Simulation summary

Within DFT-LDA, ZnSr$_3$O (Pm$\bar{3}$m, No. 221) is found to have a mean atomic volume of 25.5 Å³/atom.